Calculated properties

At the r2SCAN meta-GGA level, a (101)-oriented ZnBeSi₂P₄ surface (space group I4̄) (outermost layer half a layer of Zn, subsurface P, from the bulk band edges) shows an ionization energy of 5.5 eV. According to r2SCAN meta-GGA, the (110) surface of La8Nb7O22 (space group Ccc2) (ending in O over LaNbO2) has an electron work function of 2.1 eV. According to HSE06 hybrid DFT, a (010)-oriented C₁₆H₁₄N₂O₄Pb surface (space group C2/c) (outermost layer 2 H, subsurface 2 H and C₂N₂, from the bulk band edges) has an ionization energy of 5.8 eV. At the r2SCAN+rVV10 level, the (104) surface of Be(H2PO2)2 (space group P41212) (ending in H over H4O) shows an energy of occupied surface states above the valence band maximum of 1.37 eV, an onset of empty surface states below the bulk CB edge of 0.53 eV and a half the trace of the surface stress tensor (tensile positive) of -0.1 N/m. At the r2SCAN meta-GGA level, a (010)-oriented In₄Ir₂Y₅ surface (space group Pbam) (outermost layer half a layer of Y, subsurface In) shows a half the trace of the surface stress tensor (tensile positive) of 0.8 N/m. According to r2SCAN meta-GGA, a (111)-oriented GeSi₇ surface (space group P4̄3m) (outermost layer 4 Si, subsurface GeSi₃, from the bulk band edges) has an EA of 4.5 eV. According to r2SCAN meta-GGA, a (101̄1)-oriented chromium gallium carbide surface (space group P6₃/mmc) (outermost layer Ga, subsurface Cr and C) has an electron work function of 4.5 eV. At the HSE06 hybrid DFT level, Sn on In's site in In2S3 (space group I41/amd) (site 8c at 0 0 0) (remark: further charges may be stable) shows an ε(0/+1) − E_v of 1.85 eV and an E_c − ε(0/+1) of 0.02 eV. At the HSE06 hybrid DFT level, a (011̄5)-oriented barium nickel vanadate surface (space group R3̄) (outermost layer O, subsurface 2 O, from the bulk band edges) shows an EA of 3.8 eV. At the r2SCAN meta-GGA level, a (101̄1)-oriented SnAl₅Ba₅ surface (space group P6̄m2) (outermost layer BaAl, subsurface 2 Ba) shows an electron work function of 2.1 eV. At the HSE06 hybrid DFT level, I_Se in Bi₄P₆Se₁₈ (space group P1̄) (lattice site 2i, frac. coords [0.39, 0.83, 0.93]) shows an ε(-1/+1) − E_v of 1.45 eV and an E_c − ε(-1/+1) of 0.59 eV. According to HSE06 hybrid DFT, a (001)-oriented InBiS₃ surface (space group P2₁/m) (outermost layer S, subsurface Bi, from the bulk band edges) has an EA of 4.5 eV. According to CCSD(T) embedded in RPA+, vacancy-mediated potassium self-diffusion in rock-salt potassium iodide (1- charge state) has a migration energy for a nearest-neighbour jump of 5.02 Å of 0.62 eV. At the r2SCAN with HSE06 band edges level, Cu on Ge's site in diamond-cubic Ge (space group Fd-3m) (in the growth that favours it most) (remark: further charges may be stable) shows an E_form (E_F at midgap) of 1.40 eV. At the HSE06 hybrid DFT level, Al_Hf in HfCu₂Te₃ (space group C2/m) shows an ε(-1/0) − E_v of 0.02 eV and an E_c − ε(-1/0) of 0.53 eV. At the r2SCAN meta-GGA level, the (100) surface of Sc3CuO (space group P4/mbm) (ending in Sc over ScCuO) shows a half the trace of the surface stress tensor (tensile positive) of 1.2 N/m.